Computed values

Compound  System  Theory  Remark  Log10 of the reaction probability per collision from the gas (300 °C, if the layer doesn't block it)
reaction Ru(dmbd)(CO)3* → Ru(dmbd)(CO)2* + CO* on Ru(10-15) precovered with 1.2 dmbd per nm²  1.69 nm² cell, dmbd: 2,3-dimethylbutadiene  harmonic transition-state theory on RPBE//rev-vdW-DF2  only an estimate, as no saddle converged; may be too fast, as any rise to the separated fragments isn't counted  0.0